Simulation summary

According to r2SCAN, As4Be2SiSn (space group I-4, No. 82) (at 600 kelvin) has a frequency below which heat is carried in 100 nm grains (50%) of 74 cm-1 and a frequency below which heat is carried in 100 nm grains (90%) of 154 cm-1. According to r2SCAN with spin–orbit coupling, holes in SiO2 (space group Ibam) has a Seebeck coefficient at 300 K (doping 1e+18 per cm³) of 779 μV/K, a Seebeck coefficient at 300 K (doping 1e+19 per cm³) of 580 μV/K, a Seebeck coefficient at 300 K (doping 1e+20 per cm³) of 382 μV/K and a Seebeck coefficient at 300 K (doping 1e+21 per cm³) of 186 μV/K. According to r2SCAN, AgAuF4 (space group I4/mcm, No. 140) (at 300 kelvin) has a lattice thermal conductivity (a) of 1.2 W/(m K), a lattice thermal conductivity (b) of 1.2 W/(m K) and a lattice thermal conductivity (c) of 1.4 W/(m K). At the r2SCAN level, OSTh (space group P4/nmm, No. 129) shows a rms displacement along one axis at 0 K (Th) of 0.027 Å, a rms displacement along one axis at 0 K (O) of 0.054 Å and a rms displacement along one axis at 0 K (S) of 0.049 Å. At the r2SCAN level, SrHgO2 (space group R-3m) shows a rms displacement along one axis at 298 K (Sr) of 0.109 Å, a rms displacement along one axis at 298 K (Hg) of 0.117 Å and a rms displacement along one axis at 298 K (O) of 0.122 Å. At the HSE06 with spin–orbit coupling level, holes in CdSiN2 (space group Pna21) shows a Seebeck coefficient at 300 K (doping 1e+18 per cm³) of 598 μV/K, a Seebeck coefficient at 300 K (doping 1e+19 per cm³) of 401 μV/K, a Seebeck coefficient at 300 K (doping 1e+20 per cm³) of 212 μV/K and a Seebeck coefficient at 300 K (doping 1e+21 per cm³) of 74 μV/K. According to r2SCAN, half-Heusler GdPtSb (at 600 kelvin) has a lattice thermal conductivity of 1.9 W/(m K), an isotopically pure lattice thermal conductivity of 1.9 W/(m K), a lattice thermal conductivity in 100 nm grains of 1.4 W/(m K), a lattice thermal diffusivity of 1.1 mm²/s, an isochoric heat capacity of 1.69 MJ/(m³ K) and a heat capacity weighted anharmonic linewidth percent of frequency of 3.3. According to r2SCAN+U, FeO4VZn (space group C2/m, No. 12) (remark: without LO-TO splitting) has a highest zone-center phonon frequency of 672 cm⁻¹.